Simulation summary

r2SCAN meta-GGA predicts that tetragonal CaGa2Al2 (I4/mmm) has a bulk modulus of 66 GPa.
r2SCAN meta-GGA gives CsRbCeF6 (P-31c) a mean Bader charge (Cs) of 0.94 e, a mean Bader charge (Rb) of 0.92 e, a mean Bader charge (Ce) of 2.61 e and a mean Bader charge (F) of -0.75 e.
r2SCAN meta-GGA predicts that tetragonal LaZrPt (P4/nmm) has a mean interband ε2 from 800 to 2500 nm of 19.
r2SCAN meta-GGA predicts that tetragonal HfNi2Ga5 (I4/mmm) has a formation energy of -0.41 eV/atom.
r²SCAN+U gives trigonal InGaVF6 (P312) an electron density of states mass of 1.4 m_e, an effective density of conduction states at 300 K of 4.3e+19 per cm³, a distance to the next conduction band of its spin of 0.06 eV, a hole density of states mass of 31 m_e, an effective density of valence states at 300 K of 4.4e+21 per cm³ and a distance to the next valence band of its spin of 0.00 eV.
r²SCAN+U shifted to the HSE06 gap gives SrMn2(P2O7)2 (P-1) a refractive index at long wavelengths of 1.72, an electronic permittivity of 2.96, a refractive index at 589 nm of 1.75, a birefringence at long wavelengths of 0.114, a birefringence at 589 nm of 0.139 and a Abbe number of 28.
r2SCAN meta-GGA predicts that tetragonal Y2IrPd (P4/mmm) has a mean Bader basin volume (Y) of 14.5 Å³, a mean Bader basin volume (Ir) of 28.5 Å³ and a mean Bader basin volume (Pd) of 24.7 Å³.
r2SCAN meta-GGA predicts that tetragonal TaNb2Zn (P4mm) has a states at the Fermi level per eV per atom of its element (Ta 5d) of 0.89, a states at the Fermi level per eV per atom of its element (Nb 4d) of 0.86 and a states at the Fermi level per eV per atom of its element (Zn 3d) of 0.019.